First-principles data

crystal & space group & system & theory & result \\
\hline
trigonal Al₃PtNi₂ & P3m1, No. 156 & +1% isotropic strain within the (10-10) plane & GGA-PBEsol & N(E) within ~0.2 eV of EF 0.505 states/eV per atom; E_strained − E_unstrained 1.865 meV per atom; average of the two in-plane principal stresses (tension taken as positive) 2.418 GPa \\
orthorhombic HfLaNO₂ & Pmma, No. 51 & at 7.5 GPa & r²SCAN & unit-cell parameter a 5.849 angstrom; cell parameter along the b axis 3.925 angstrom; lattice constant c 5.874 angstrom; ρ_calc 8.948 g/cm^3; average nearest-neighbor distance ⟨dNN⟩ 2.127 angstrom; shortest N nearest-neighbour distance 2.032 angstrom \\
tetragonal GaAuCu₂Se₄ & I-42m, No. 121 & +2% isotropic strain within the (100) plane & PET-OMat-S (machine-learned potential) & volume per atom 23.1 Å³ per atom \\
trigonal CuNi₂Co₇ & P3m1, No. 156 & [0001] axis strained uniaxially by -1.2% & r²SCAN & mean strain normal to the load axis 0.266 % \\